DFT results

The (101) face of GaCd2CuSe4 [I-42m, tetragonal] (top layer half a plane of Cu, then Se) was studied in r2SCAN+rVV10, where its Δz of surface Cu (positive away from the slab center) equals -1.12 angstrom.
A random mixed crystal of CdxZn1−xGeP2 (x = 0.75) [I-42d, tetragonal] was studied in r2SCAN, where its alloy mixing energy E_mix equals 8.8 meV per atom, its ΔH_mix/[x(1 − x)] equals 0.188 eV per shared site, its calculated density equals 4.48 g/cm3 and its excess volume over the linear Vegard interpolation between end members equals 0.0 %.
Within DD-RSH-CAM, O vacancy in GaAl3O6 [P-1] (site 2i at 0.12 0.83 0.67) (remark: further charges may be stable) is found to have a (+2/0) defect level above the top of the valence band of 4.39 eV and a (+2/0) defect level below the bottom of the conduction band of 3.41 eV.
Within r2SCAN, the (110) face of RhCr3N [Pm-3m, cubic] (top layer 2 Cr, then CrRhN) is found to have a vacuum work function of 4.23 eV.
A V_Ba center in In2BaSe4 [Fddd, orthorhombic] (site 8b at 0.12 0.12 0.62) was studied in r2SCAN+rVV10 with HSE06 band edges, where its (+2/0) defect level above the top of the valence band equals 0.66 eV, its (+2/0) defect level below the bottom of the conduction band equals 2.01 eV, its (−1/−2) defect level above the top of the valence band equals 0.96 eV and its (−1/−2) defect level below the bottom of the conduction band equals 1.71 eV.
Within r2SCAN, the (100) face of ordered Ba2.5Sr0.5Mg2 [P4/mmm, tetragonal] (top layer 5 Ba, then SrMg4) is found to have a vacuum work function of 2.40 eV.
A Si_N center in alpha-silicon nitride (site 2a at 0 0 0.29) was studied in DD-RSH-CAM (remark: further charges may be stable), where its (+1/0) defect level above the top of the valence band equals 4.66 eV, its (+1/0) defect level below the bottom of the conduction band equals 2.63 eV, its (0/−1) defect level above the top of the valence band equals 5.04 eV and its (0/−1) defect level below the bottom of the conduction band equals 2.26 eV.
A V_O center in MoLa2O6 [I41/acd, tetragonal] (site 16e at 0.24 0 0.25) was studied in r2SCAN with HSE06 band edges (remark: further charges may be stable), where its zero-phonon line (ZPL) for hole capture at q = +1 equals 2.84 eV, its Franck–Condon relaxation energy on hole trapping by the +1 charge state equals 0.88 eV, its mean phonon energy of the q → q + 1 hole-capture transition with q = +1 equals 78 meV, its HR factor S, lower limit (h⁺ capture, charge state +1) equals 11.4, its classical activation energy for non-radiative capture of a hole by the defect with charge +1 equals 1.09 eV and its emission peak energy for radiative hole capture in charge state +1 equals 1.96 eV.